Calculated properties

hexagonal K4Sr2SnAs4 [P6_3cm, hexagonal]; HSE; computed band gap: 1.18 eV
monoclinic K3P7S19 [P2_1, monoclinic]; HSE; computed band gap: 2.87 eV
monoclinic Rb2Zn3TeS3 [Cc, monoclinic]; HSE; computed band gap: 3.48 eV
tetragonal Mn2TlAsTe [I4mm, tetragonal]; HSE; computed band gap: 1.34 eV
triclinic SrGe2O5 [P-1, triclinic]; HSE; computed band gap: 4.34 eV
triclinic Ca2(SeO3)(SeO4) [P-1, triclinic]; r2SCANh; computed band gap: 5.26 eV
orthorhombic Li2CoCl4 [Cmmm, orthorhombic]; r2SCAN+rVV10; computed band gap: 1.44 eV
orthorhombic RhF4 [Fdd2, orthorhombic]; r²SCAN; computed band gap: 0.19 eV